Compound & Space group & System & experiment & Theory & Remark & Result \\
\hline
Ti3TaCoAl5 & P4mm & - & - & EAM (force field) & doubtful: it relaxed to a cell whose proportions differ from the given one's by over 8% & C11 178.7 GPa; C12 39.50 GPa; C13 65.64 GPa; C33 91.11 GPa; C44 32.75 GPa \\
omega-Mo & - & - & - & PET-OMat-S (machine-learned potential) & doubtful: the cell is unstable against strain in DFT & C11 281.3 GPa; C12 206.9 GPa; C13 142.2 GPa; C33 491.1 GPa; C44 -42.62 GPa \\
PbBe3S4 & P-43m & - & - & PET-OMat-S (machine-learned potential) & doubtful: the cell is unstable against strain in DFT & C11 91.78 GPa; C12 52.58 GPa; C44 -12.73 GPa \\
Cu3Si & Fm-3m & - & - & PET-OMat-S (machine-learned potential) & - & C11 128.0 GPa; C12 143.2 GPa; C44 78.91 GPa \\
BaPbBr & R-3m & on the lattice of BaPbI & - & r²SCAN+D3(BJ) & - & C11 31.98 GPa; C12 12.06 GPa; C13 -1.50 GPa; C33 -6.38 GPa; C44 2.35 GPa \\
Pd2HfCd & Fm-3m & - & - & SevenNet-0 (machine-learned potential) & - & C11 127.9 GPa; C12 138.9 GPa; C44 42.70 GPa \\
NiTa & Pm-3m & - & - & optB88-vdW & doubtful: the cell is unstable against strain in DFT & C11 194.7 GPa; C12 234.1 GPa; C44 28.97 GPa \\
CuRbF6 & R-3 & with the lattice vectors of CsCuF6 & - & PET-MAD-S 1.6 (machine-learned potential) & - & C11 15.66 GPa; C12 5.88 GPa; C13 5.58 GPa; C33 8.48 GPa; C44 -8.69 GPa \\
TiBaTe3 & P3m1 & - & - & SevenNet-l3i5 (machine-learned potential) & - & C11 27.49 GPa; C12 62.49 GPa; C13 32.45 GPa; C33 33.73 GPa; C44 1.54 GPa \\
KInO2 & R-3m & on the lattice of AgInO2 & - & DFT (PBEsol) & - & C11 205.2 GPa; C12 88.73 GPa; C13 139.1 GPa; C33 420.8 GPa; C44 -86.28 GPa \\
Bi2LaLi2Ag & P-3m1 & with the lattice vectors of NaLi2LaBi2 & - & PET-OMAD-S (machine-learned potential) & - & C11 53.28 GPa; C12 22.41 GPa; C13 25.67 GPa; C33 40.04 GPa; C44 6.86 GPa \\
ordered Mg0.5Zn0.5SiO3 & P3m1 & - & - & MACE-MPA-0 (machine-learned potential) & - & C11 74.13 GPa; C12 302.1 GPa; C13 111.5 GPa; C33 375.9 GPa; C44 66.08 GPa \\
CdS & P42/mnm & - & - & r2SCAN meta-GGA & - & C11 52.68 GPa; C12 55.56 GPa; C13 51.00 GPa; C33 97.86 GPa; C44 13.16 GPa \\
Al4CuAg2Pt & P3m1 & - & - & PET-OMat-S (machine-learned potential) & - & C11 98.70 GPa; C12 175.4 GPa; C13 68.01 GPa; C33 183.0 GPa; C44 18.12 GPa \\
NaBrF2 & R-3m & - & - & DFT (PBEsol) & doubtful: the cell is unstable against strain in DFT & C11 38.20 GPa; C12 13.98 GPa; C13 21.06 GPa; C33 71.69 GPa; C44 -5.70 GPa \\
MoNb8 & I4/mmm & - & - & PET-OMat-S (machine-learned potential) & - & C11 238.3 GPa; C12 144.3 GPa; C13 145.5 GPa; C33 246.3 GPa; C44 -1.26 GPa \\
γ-La & - & - & C44 = 10 GPa (bcc, bcc phase, stabilised by temperature) & PBEsol+D3(BJ) & doubtful: the cell is unstable against strain in DFT & C11 -20.61 GPa; C12 55.19 GPa; C44 1.45 GPa \\
ordered In0.6Al0.4P & P4/mmm & - & - & PET-OMat-S (machine-learned potential) & - & C11 105.6 GPa; C12 55.60 GPa; C13 25.92 GPa; C33 105.2 GPa; C44 -17.04 GPa \\
YPd4Cu2Al & R-3m & - & - & PET-OMAD-S (machine-learned potential) & - & C11 207.9 GPa; C12 120.3 GPa; C13 101.5 GPa; C33 149.9 GPa; C44 19.41 GPa \\
Al4NAs2Sb & R3m & - & - & MACE-MPA-0 (machine-learned potential) & - & C11 35.04 GPa; C12 98.25 GPa; C13 64.42 GPa; C33 141.0 GPa; C44 24.94 GPa \\
TiCu2Al & Fm-3m & - & - & SevenNet-0 (machine-learned potential) & - & C11 126.7 GPa; C12 141.5 GPa; C44 44.42 GPa \\
Ag3Zn & Fm-3m & on the lattice of Li3Zn & - & PET-OMAD-S (machine-learned potential) & - & C11 109.5 GPa; C12 116.8 GPa; C44 50.74 GPa \\
Pb6CoLa & P4/mmm & - & - & PET-OMat-S (machine-learned potential) & - & C11 65.57 GPa; C12 46.71 GPa; C13 25.77 GPa; C33 79.75 GPa; C44 -1.92 GPa \\
GaNbTiHf & P4mm & - & - & PET-MAD-S 1.6 (machine-learned potential) & - & C11 117.6 GPa; C12 123.0 GPa; C13 96.92 GPa; C33 155.9 GPa; C44 56.34 GPa \\